Compound	Symmetry	Case	Functional	Result
HgZn2SSe2	I-4m2	(100) surface, 4.0 Å film	TASK	computed energy gap 2.58 eV
CsRbAuCl	No. 160	-	GGA-PBEsol	E$_{form}$ -1.04 eV atom⁻¹
Co$_{3}$Si	No. 63	(110)-oriented surface, 14.2 Å slab	r2SCAN+rVV10	electron work function 4.43 eV
Y$_{2}$NiGe$_{3}$	No. 191	-	MACE-MPA-0 (machine-learned potential)	E$_{form}$ -0.76 eV atom⁻¹